According to rev-vdW-DF2, solid Pb(C13H22NS2)2 (C13H22NS2 has SMILES S=C([S-])N(C1CCCCC1)C1CCCCC1) (P21/c molecular crystal with 4 formula units in the primitive unit cell) has a Pb-S bond length (avg.) of 2.799 Å, a closest intermolecular S···H contact of 2.65 Å, a shortest intermolecular H···H distance of 2.02 Å, a closest intermolecular C···H contact of 2.70 Å and a closest intermolecular Pb···S contact of 3.71 Å.